Within r²SCAN, Ag2MnSbS4 (space group No. 31) is found to have a magnetic moment of 0.5 μB per atom. Sc8PdAg2 (space group No. 12) was studied in r²SCAN, where its magnetic moment equals 0.0 μB per atom. FeGeO (space group No. 38) was studied in r²SCAN, where its magnetic moment equals 0.0 μB per atom. Cs2TlUBr6 (space group No. 59) was studied in r2SCAN+U, where its magnetic moment equals 0.3 μB per atom. Within r²SCAN, Cu2MnSnTe2S2 (space group No. 5) is found to have a magnetic moment of 0.0 μB per atom. HfCuAu (space group No. 123) was studied in r²SCAN, where its magnetic moment equals 0.0 μB per atom. GaCrSnO6 (space group No. 102) was studied in r2SCAN+U, where its magnetic moment equals 0.1 μB per atom. Within r²SCAN, Hf11Co4Al9 (space group Cmmm) is found to have a magnetic moment of 0.0 μB per atom. Ac3MnAlS7 (space group P63) was studied in r²SCAN, where its magnetic moment equals 0.0 μB per atom. Within r²SCAN, ZrTiAs (space group No. 62) is found to have a magnetic moment of 0.0 μB per atom. Within r²SCAN, BaFeAm2S5 (space group No. 140) is found to have a magnetic moment of 0.9 μB per atom. Within r2SCAN+U, RaCuTe2O7 (space group No. 40) is found to have a magnetic moment of 0.0 μB per atom.